Q: What does DFT-r2SCAN give for Sc4SeS5 (C2/m)?
A: The lattice thermal conductivity in its best direction at 300 K by the Boltzmann equation in r2SCAN is 8.25 W/(m K), the mean lattice thermal conductivity with one isotope of each element at 300 K by the Boltzmann equation in r2SCAN is 5.24 W/(m K), the share of the heat-carrying phonons' scattering that is by four-phonon collisions at 300 K by the Boltzmann equation in r2SCAN is 6.1 %, the free path beyond which half of the heat is carried at 300 K by the Boltzmann equation in r2SCAN is 26.7 nm, the lattice thermal conductivity along a at 300 K by the Boltzmann equation in r2SCAN is 4.65 W/(m K) and the lattice thermal conductivity along b at 300 K by the Boltzmann equation in r2SCAN is 8.25 W/(m K).

Task: estimate the an optimally tuned hybrid (PBE-based, with a spin-orbit correction) result for monoclinic CuBeGaSe₃ (copper beryllium gallium selenide) (Cm, no. 8).
Answer: calculated excess of the least direct gap over the band gap, by the optimally tuned hybrid 0.00 eV

Task: estimate the DFT-r2SCAN result for fluorite cadmium fluoride (Fm3̄m, no. 225).
Answer: energy of formation -2.50 eV/atom
Experiment gives it a formation enthalpy of -700.4 kJ/mol (298 K, fluorine bomb calorimetry).

Task: estimate the Boltzmann equation in the hybrid HSE06 result for SrSc2O4 (Fd-3m).
Answer: share of the lattice thermal conductivity that is tunnelling between modes at 300 K by the Boltzmann equation in HSE06 9.21 %, ratio of the best direction's lattice thermal conductivity to the worst's at 300 K by the Boltzmann equation in HSE06 1.00, lattice thermal conductivity in HSE06 at 300 K in the worst direction 8.10 W/(m K), mean width of the phonons, as a share of their frequency, at 300 K by the Boltzmann equation in HSE06 2.81 % and mean lattice thermal conductivity at 300 K by the Boltzmann equation in HSE06 8.10 W/(m K)